| Crystal | Symmetry | Theory | Average volume per atom [Å^3/atom] |
|---|---|---|---|
| rhombohedral PbCa₂TeO₆ | No. 146 | r²SCAN | 14.8 |
| Ca3Au2Bi3 | Cmcm | r²SCAN+rVV10 | 27.4 |
| rhombohedral Co₁₀Fe₄CrGe₅ | No. 166 | r²SCAN | 11.6 |
| tetragonal FeYGe | No. 139 | r²SCAN | 19.0 |
| orthorhombic CoAcSrO₄ | No. 40 | r²SCAN+U | 13.7 |
| tetragonal YGeS | No. 139 | r²SCAN | 21.0 |
| DyNiGa | Pnma | r²SCAN | 17.6 |
| cubic GdKFr₂Cl₆ | No. 225 | r²SCAN+rVV10 | 34.8 |
| orthorhombic Sn₂USe₄ | No. 55 | r²SCAN+rVV10 | 30.5 |
| KBiZnTe3 | P21/m | r²SCAN+rVV10 | 34.8 |
| tetragonal Zn₃PdZr₄ | No. 123 | r²SCAN | 18.4 |
| monoclinic Pu₂PaCs₃S₆ | No. 12 | r²SCAN+rVV10 | 30.1 |